Computed values

Ni3Pd2Co (space group #38), (001) biaxial strain, ε = -1.2% by PET-OMat-S (machine-learned potential) → elastic strain energy 2.265 meV/atom, average in-plane stress (tensile positive) -2.542 GPa